Calculated properties

According to hybrid DFT (HSE06), the germanium-hafnium pair (Ge_{Al}–Hf_{Al}) in alpha-Al2O3 (charge -1, spin 1/2, about C3 symmetry, nucleus: Al with 6 O at 1.85 to 1.98 Å, 4.73 Å from the atom with the most spin, mean of 3 alike) (remark: the isotropic part lacks core polarization) has an a_iso(²⁷Al) of 5.02 MHz and an axial part b of the aluminum-27 hyperfine interaction (A∥ = A_iso + 2b) of 0.36 MHz.

According to transition-state theory on RPBE with r²SCAN+rVV10's prefactor, isolated Ti_ad on Al(111) (biaxial tension, ε = 1.5%) (remark: not checked against measurements; the prefactor is assumed, and may be tenfold off) has a rate constant kex(25 °C) per path for exchange with a surface atom of 860000 s⁻¹, a rate constant kex(100 °C) per path for exchange with a surface atom of 1.8e+07 s⁻¹, a rate constant kex(250 °C) per path for exchange with a surface atom of 5.7e+08 s⁻¹ and a rate constant kex(400 °C) per path for exchange with a surface atom of 3.9e+09 s⁻¹.

According to DFT (r2SCAN), the recoil ejection of I from the surface of Si(111), with one H on each top Si atom, then modified (H replaced by I: 5.2 per nm²) (kick along the outward normal to the I atom, which has 1 I-Si bond to the surface and is outermost, 1.15 nm² cell at 0 K) (remark: Bader's method divides the host's own bonds unreliably) has a mean Bader charge on the bonded Si neighbors before the kick of 0.37 e.

At the PBEsol on HSE06 geometries level, the strontium-tungsten pair (Sr_{Hf}–W_{Hf}) in ZrHfO4 (Pc) (polar orthorhombic phase, Hf and Zr in alternate (001) planes, charge +1, spin 1/2, about C1 symmetry, nucleus: O with 1 Hf at 2.08 Å, 1 O at 2.08 Å, 1 Zr at 2.10 Å and 1 Sr at 2.32 Å, with the most spin) (remark: this charge is never the stable one) shows an a_iso(¹⁷O) of -36.4 MHz, an axial component of the ¹⁷O hyperfine tensor, (A∥ − A_iso)/2 of -78.8 MHz, a ¹⁷O NQCC of -7.65 MHz and a net spin within the atom's Voronoi cell of 0.501 electrons.

According to r²SCAN+rVV10, the etch step (*Ge)(*GeH)GeF2 + H2O(g) → (*GeH)GeF2(OH) + *GeH (H2O breaking the Ge-Ge back bond; once the site has reacted with 1 HF) on Ge(110):H (1 H per top Ge) (1.36 nm² cell) (remark: the saddle covers only part of the step) has a change in surface-normal dipole per cell at the TS vs. the pre-reaction surface (outward positive) of 0.05 e Å, a net charge on the reacting O atom at the transition state from Hirshfeld population analysis of -0.14 e and a net charge on the reacting H atom at the transition state from Hirshfeld population analysis of 0.11 e.

According to DFT (r2SCAN), an O atom (bonded to 1 In and 2 Ga; 2.67 Å from the defect) (the higher in shift of 2 such) at interstitial H (charge +1; as a hydroxyl; nearest metals Ga at 2.4 Å, Ga at 2.5 Å, In at 2.5 Å, Ga at 2.7 Å and Ga at 3.3 Å) in amorphous In-Ga oxide (In:Ga = 1:5) (remark: not checked against measurements; a learned potential made the glass; without the cell's charged background, about 0.2 eV higher per unit of positive charge; with the core hole its sign may differ) has an initial-state O 1s core-level shift (CLS) from the mean O binding energy in the defect-free film of 0.54 eV and an O 1s BE shift (initial state only, same atom, defective minus pristine) of 0.04 eV.

According to DFT (r2SCAN), the nitrogen-zinc pair (N_{As}–Zn_{Ga}) in GaAs (charge -1, C3v symmetry, local vibrational mode: the highest of 2, 2-fold degenerate) has a KE(defect N)/KE(mode) of 0.94.

At the G0W0@ωB97X-D3(BJ)//ωB97X-D3(BJ) level, gaseous MgF2 (name: magnesium difluoride) shows a BE of occupied level 1 (levels counted from the highest, degeneracies grouped) of 13.9 eV.

According to ωB97M-V/SMD//B3LYP-D4, the aqueous cleavage of the Hf-O bond of Hf(OH)3-OHf(OH)3 (a cluster model of HfO2) by F⁻ (6 further explicit waters, etchant at 1 mol/L, a path on which the metal first binds the new group) (remark: this method missed its lab check; the change with temperature is unreliable; the metal has fewer neighbors than in many solids, so may react far more easily than its film; the metal may hold too few waters; ωB97M-V's barriers on metals are below measured ones; forms with a further bridge, which can be much lower, were left out) has a Gibbs free energy of activation ΔG‡ at 80 °C for the greatest climb from the reactants or any previously reached minimum of 48.8 kJ mol⁻¹ and a base-10 logarithm of the per-bond Eyring rate in s⁻¹ at 80 °C and an etchant concentration of 1 mol L⁻¹ of 5.6.

At the DFT (r2SCAN) level, an O atom (neighbours Ga at 1.88 Å (which has 4 O), Zn at 1.95 Å (3 O), In at 2.16 Å (5 O); 2.08 Å from the defect) at an O vacancy holding one H (charge -1; as H on metal; the missing O was bonded to 1 In, 1 Ga and 1 Zn; nearest metals Ga at 1.7 Å, In at 2.0 Å, Zn at 2.2 Å, Ga at 3.2 Å and Ga at 3.7 Å) in amorphous oxide with a metal composition of In:Ga:Zn = 1:4:1 (remark: such values missed their lab check; a learned potential made the glass; metals trap two of the electrons, and in HSE06 such forms are almost never as stable as charge +1) shows a nuclear quadrupole coupling constant C_Q of ¹⁷O of 4.70 MHz and a quadrupolar asymmetry of 0.29.

According to r²SCAN molecular dynamics, the recoil ejection of Mo from the surface of N/Mo(110) at a coverage of 1.2 atoms/nm² (kick along the outward normal to the Mo atom, which has 10 Mo-Mo and 1 Mo-N bonds to the surface and lies 1.10 Å below the highest atom, 0.84 nm² cell at 0 K, one trajectory after a recoil of 9.643 eV) has a normal kinetic energy of the Mo atom at 13.41 fs of 8.70 eV, a normal kinetic energy of the Mo atom at 24.42 fs of 7.77 eV, a normal kinetic energy of the Mo atom at 38.48 fs of 6.73 eV, a normal kinetic energy of the Mo atom at 51.09 fs of 5.73 eV, a normal kinetic energy of the Mo atom at 67.62 fs of 4.37 eV and a normal kinetic energy of the Mo atom at 87.27 fs of 2.95 eV.

According to r²SCAN on HSE06 geometries, Mg on Si's site next to P on Si's site in 4H-SiC (P63mc) (4H polytype, charge 0, spin 1/2, on the quasi-cubic site of Si and the quasi-cubic site of Si, about C1 symmetry, nucleus: P with 4 C at 1.74 to 1.84 Å, part of the defect, 3.79 Å from the atom with the most spin) has a net spin within the atom's Voronoi cell of 0.000 electrons.